Simulation summary

| Compound | Symmetry | Method | Result |
|---|---|---|---|
| beta-Zr2N2S | - | r2SCAN | splitting of the top two valence bands 0.70 eV |
| monoclinic K3Sc2NpS6 | C2/m | r2SCAN | average K Bader charge 0.80 e; average Sc Bader charge 1.89 e; average Np Bader charge 1.90 e; average S Bader charge -1.35 e |
| tetragonal Nb2Rh2In | P4/mbm | r2SCAN | ε″ (interband, 0.5 eV) 48; ε″ (interband, 0.75 eV) 35; ε″ (interband, 1 eV) 35; ε″ (interband, 1.25 eV) 40; ε″ (interband, 1.5 eV) 36; ε″ (interband, 2 eV) 29 |
| orthorhombic Sr4PtAu3 | Pmm2 | r2SCAN | elastic tensor component C44 24.7 GPa; elastic tensor component C55 19.6 GPa; elastic tensor component C66 27.1 GPa |
| trigonal SrAu2Te2 | P-3m1 | r²SCAN+rVV10 | CIELAB lightness L* 66; CIE a* 0.00; color parameter b* -4; C*ab 4 |
| tetragonal Y2ZrInN | P4/mmm | r2SCAN | density of states at the Fermi level 0.38 per eV per atom |
| tetragonal Mg5Pd4Cu | P4/mmm | r2SCAN | ε1 at 633 nm -11; imaginary relative permittivity (2nk) at 633 nm 7.7 |
| monoclinic CaBiCuS3 | P21/m | r2SCAN | elastic tensor component C46 0.7 GPa |
| Ba5In3Ga2Sn | P-6m2 | r2SCAN | interband ε2 averaged over 800–2500 nm 23 |
| RuRhPt | Pmmn | r2SCAN | number of electrons in occupied 4d states per Ru atom 7.1; Ru 4d-band center vs. EF (occupied states) -3.18 eV; number of electrons in occupied 4d states per Rh atom 8.2; Rh 4d-band center vs. EF (occupied states) -3.00 eV; number of electrons in occupied 5d states per Pt atom 8.8; Pt 5d-band center vs. EF (occupied states) -4.14 eV |
| WCoP8 | P-31c | r2SCAN | ε1 at 633 nm 18; imaginary relative permittivity (2nk) at 633 nm 20 |
| Ba2Ho(BO3)2Cl | P21/m | r2SCAN | elastic tensor component C46 -18.6 GPa |